First-principles data

At the GGA-PBE level, Hf4NiCu in I422, No. 97 shows a formation enthalpy of -0.21 eV atom⁻¹.